Computed values

cubic pyrochlore calcium pyrotantalate, ion: Cu, by: interstitial, directions: 1 | a learned potential (on structures that it relaxed and DFT didn't) | MLIP migration barrier of interstitial Cu along the lowest-energy path: 1.971 eV
Sc3VO6 [R-3], ion: Cu, by: interstitial, directions: 1 | a learned potential (on structures that it relaxed and DFT didn't) | MLIP migration barrier of interstitial Cu along the lowest-energy path: 1.23 eV
gallium aluminum nitride (Ga₂AlN₃) [Imm2], ion: Cu, by: interstitial, directions: 1 | a learned potential (on structures that it relaxed and DFT didn't) | MLIP migration barrier of interstitial Cu along the lowest-energy path: 1.638 eV
Ba₂MnSi₂O₇ [P4̄2₁m], ion: Cu, by: interstitial, directions: 1 | a learned potential (on structures that it relaxed and DFT didn't) | MLIP migration barrier of interstitial Cu along the lowest-energy path: 0.599 eV
Sr₂MgGe₂O₇ [P4̄2₁m], ion: Cu, by: interstitial, directions: 1 | a learned potential (on structures that it relaxed and DFT didn't) | MLIP migration barrier of interstitial Cu along the lowest-energy path: 1.21 eV
gallium aluminum nitride (Ga₃AlN₄) [Pmn2₁], ion: Cu, by: interstitial, directions: 1 | a learned potential (on structures that it relaxed and DFT didn't) | MLIP migration barrier of interstitial Cu along the lowest-energy path: 0.923 eV
calcium tellurate [Pbcn], ion: Cu, by: interstitial, directions: 1 | a learned potential (on structures that it relaxed and DFT didn't) | MLIP migration barrier of interstitial Cu along the lowest-energy path: 0.961 eV